Simulation summary

Crystal & Case & Functional & Remark & Result \\
\hline
MeCHO adsorbed on hydroxylated α-Al2O3(0001), with 15.3 bridging OH per nm² & adsorbed without dissociation, 0.73/nm² & rev-vdW-DF2//r2SCAN+rVV10 & not checked against measurements & E_ads (negative for stable adsorption) -0.50 eV \\
gas-phase reaction PH2(OiPr) → PH2(OH) + propene & - & ωB97M-V//PBE0-D3(BJ) & not checked against measurements & ΔH_rxn at 298 K 73.3 kJ/mol; ΔGr at 298 K and 1 bar 23 kJ/mol; ΔGr at 500 K and 1 bar -12 kJ/mol; ΔGr at 700 K and 1 bar -47 kJ/mol \\
SiH₂/Mo(110) & - & RPBE//rev-vdW-DF2 & the same calculation in rev-vdW-DF2 missed its lab check & E_f (vs. SiH₄(g), H₂(g)) -1.41 eV \\
Hf(OMe)4 adsorbed on amorphous SiO2 with 4.1 Si-CH3 per nm² & adsorbed without dissociation, 0.69/nm² & HSE06-D3//r2SCAN+rVV10 & not checked against measurements; one small patch, and a learned potential made the glass; counts from the monomer, though the vapour can be largely dimers & E_ads (negative for stable adsorption) -0.92 eV \\